an isolated pair of neutral Te and Re atoms (lowest electronic state found, relative to the separate atoms) was studied in scalar-relativistic Hartree-Fock (remark: not checked against measurements), where its interatomic potential at 0.9 Å equals 490.5 eV and its interatomic potential at 1 Å equals 315.0 eV.